We ran transition-state theory on HSE06-D3(BJ)//r2SCAN+rVV10 on the ligand transfer F* + NbCl5 → Cl* + NbFCl4, which hands Cl to a top Si atom (originally bonded to 3 O and 1 F) on α-cristobalite SiO2(101) with 4.9 F atoms per nm² (1.63 nm² cell) (remark: r2SCAN+rVV10 missed its lab check on barriers; a higher saddle may lie on the way) and found that its log10 of the rate in s⁻¹ at which a free site reacts over the barrier with the gas at 1 Torr, 150 °C is -8.0, its log10 of the rate in s⁻¹ at which a free site reacts over the barrier with the gas at 1 Torr, 250 °C is -6.5, its log10 of the rate in s⁻¹ at which a free site reacts over the barrier with the gas at 1 Torr, 350 °C is -5.5, its log10 of the rate constant (s⁻¹) from the adsorbed state at 150 °C is -1.1, its log10 of the rate constant (s⁻¹) from the adsorbed state at 250 °C is 1.3 and its log10 of the rate constant (s⁻¹) from the adsorbed state at 350 °C is 3.0.
We ran transition-state theory on ωB97M-V//r2SCAN+rVV10 on the ligand transfer F* + AlCl(CH3)2 → CH3* + AlFCl(CH3), which hands CH3 to a top Hf atom (originally bonded to 5 F and 3 O) on F-covered monoclinic HfO2(-111), 18.3 F atoms/nm² (1.31 nm² cell) (remark: r2SCAN+rVV10 missed its lab check on barriers; a higher saddle may lie on the way; other bonds change too; the barrier may be largely the molecule's release from another site; the products lie above the transition state; the starting site has a lower form; the surface is metastable, as it has a lower form) and found that its log10 of the rate in s⁻¹ at which a free site reacts over the barrier with the gas at 1 Torr, 350 °C is 2.0, its log10 of the rate constant (s⁻¹) from the adsorbed state at 150 °C is -0.4, its log10 of the rate constant (s⁻¹) from the adsorbed state at 250 °C is 2.0 and its log10 of the rate constant (s⁻¹) from the adsorbed state at 350 °C is 3.6.